When the vacancy–silicon complex (V_Ga–Si_Ga) in wurtzite GaN (charge -1, spin 1/2, about C1 symmetry, nucleus: Ga with 4 N at 1.92 to 1.96 Å, 1.92 Å from the atom with the most spin, the higher in isotropic coupling's size of 2 such) is calculated with HSE06, the nuclear quadrupole coupling constant (NQCC) of gallium-69 is 12.9 MHz, the EFG asymmetry parameter η is 0.16, the atomic spin population (Voronoi partitioning) is -0.004 electrons, the spin-up minus spin-down s occupation in the atom's PAW sphere is -0.006 electrons, the N_p↑ − N_p↓ in the atom's PAW sphere is -0.011 electrons and the d-orbital spin population in the atom's PAW sphere is 0.009 electrons. We ran r²SCAN on HSE06 geometries on interstitial N in β-Ga2O3 (space group C2/m) (charge +2, spin 1/2, about C1 symmetry, nucleus: Ga with 3 O at 1.79 to 1.82 Å and 1 N at 1.98 Å, 1.98 Å from the atom with the most spin) and found that its nuclear quadrupole coupling constant (NQCC) of gallium-69 is 56.0 MHz and its atomic spin population (Voronoi partitioning) is -0.002 electrons.